Computed values

ordered Si0.5Ge0.375Sn0.125 (space group Pmm2, orthorhombic)
functional: PBEsol
volume: 23.1 Å³/atom

GeInSbS4 (space group I-4m2, tetragonal)
functional: PET-MAD-S 1.6 (machine-learned potential)
volume: 22.4 Å³/atom

ordered PbZr0.5Ti0.5O3 (space group R3m, rhombohedral)
functional: PBEsol
mean electron mass: 1.19 m_e

Nb6Ni6C (space group Fd-3m, cubic)
functional: PBE
volume: 13.6 Å³/atom